Simulation summary

CuMoTi2 (P4/mmm, #123) was studied in DFT (r2SCAN), where its mean imaginary part of the interband dielectric function from 800 to 2500 nm equals 36.